DFT results

With DFT-PBEsol, we obtain for Pt/Rh(111) (single adatom) a d$_{min}$(adatom–Rh) at the saddle point of the lowest-energy hopping path of 2.46 Å, an adatom z coordinate at the saddle point of the easiest hop, with the clean surface's topmost atom at z = 0 of 1.99 Å, a Bader partial charge at the lowest-barrier hop's transition state of -0.22 e and an unsigned Hirshfeld spin moment of the adatom in the transition state for the easiest hop of 0.00 μ_B.